{"formula": "Sn2SSe3", "sg": "Pm", "case": "sheet, 2 layers", "xc": "MACE-MPA-0+D3(BJ) (machine-learned potential)", "energy of cleavage [J/m^2]": 0.4}
{"formula": "AlCl3", "sg": "C2/m", "case": "sheet, 4 layers", "xc": "PET-OMAD-S+D3(BJ) (machine-learned potential)", "energy of cleavage [J/m^2]": 0.3}
{"formula": "VSnS3Se", "sg": "P21/m", "case": "nanosheet, 2L", "xc": "PBE+D3(BJ)", "energy of cleavage [J/m^2]": 0.4}
{"formula": "CdCl2", "sg": "R-3m", "case": "nanosheet, layer count 1", "xc": "PBEsol+D3", "energy of cleavage [J/m^2]": 0.3}